Calculated properties

We ran r2SCAN on L12 Ni3Ge and found that its current spin polarisation (positive for majority spin) is 0.00 %, its minimum plasma energy ħω_p over all directions is 1.91 eV, its largest principal value of the plasma frequency tensor is 1.91 eV, its ρλ product is 25.3 10⁻¹⁶ Ω m², its resistivity–mean free path product along the most favorable axis is 25.3 10⁻¹⁶ Ω m² and its product of bulk resistivity and mean free path along the least favourable axis is 25.3 10⁻¹⁶ Ω m².
When Sr3Ta5O15 [P4/mbm, tetragonal] is calculated with r2SCAN, the current spin polarisation (positive for majority spin) is 0.00 %, the minimum plasma energy ħω_p over all directions is 1.22 eV, the largest principal value of the plasma frequency tensor is 3.42 eV, the ρλ product is 49.3 10⁻¹⁶ Ω m², the resistivity–mean free path product along the most favorable axis is 21.8 10⁻¹⁶ Ω m² and the product of bulk resistivity and mean free path along the least favourable axis is 134.0 10⁻¹⁶ Ω m².
We ran r2SCAN on MgAuIn [F-43m, cubic] and found that its current spin polarisation (positive for majority spin) is 0.00 %, its minimum plasma energy ħω_p over all directions is 7.66 eV, its largest principal value of the plasma frequency tensor is 7.66 eV, its ρλ product is 10.0 10⁻¹⁶ Ω m², its resistivity–mean free path product along the most favorable axis is 10.0 10⁻¹⁶ Ω m² and its product of bulk resistivity and mean free path along the least favourable axis is 10.0 10⁻¹⁶ Ω m².
We ran r²SCAN+rVV10 on AsTeSe3 [P21/m, monoclinic] and found that its current spin polarisation (positive for majority spin) is 0.00 %, its rms electron velocity at the Fermi level is 4.89 10⁵ m/s, its minimum plasma energy ħω_p over all directions is 0.67 eV, its ρλ product is 57.2 10⁻¹⁶ Ω m², its resistivity–mean free path product along the most favorable axis is 38.6 10⁻¹⁶ Ω m² and its product of bulk resistivity and mean free path along the least favourable axis is 566.6 10⁻¹⁶ Ω m².